Q: What does PBE give for SnSiO₄ [Cmmm] (+0.5% uniaxial strain along [001])?
A: The static εr is 14.3.

Q: What does PBE give for CaCu2O2 [I41/amd]?
A: The static εr is 45.8.

Task: estimate the PBE result for BeZnO₂ [P3m1] (-1.5% uniaxial strain along [1-100], other dimensions held).
Answer: static εr 9.9

Task: estimate the PBEsol result for Al3PAs2 [P3m1] (at 1 GPa).
Answer: static εr 11.1